- gaseous As(OH)(OiPr)2, name: hydroxydiisopropoxyarsine: ωB97M-V//ωB97X-D3(BJ) As 4p character of the excess-electron orbital in the fragmented anion 69 %, O 2p character of the excess-electron orbital in the fragmented anion 26 %, root-mean-square radius of the orbital occupied by the excess electron in the dissociated anion 1.8 Å